Computed values

Formula; Space group; Method; Computed electronic band gap [eV]
sodium scandium titanium oxide (NaScTi2O6); No. 148; PBE0; 6.15